DFT results

Q: What does r2SCAN+rVV10 give for U2NaCl6 (space group No. 147) (remark: the magnetic order is undecided)?
A: The total magnetic moment per atom is 0.78 μB/atom.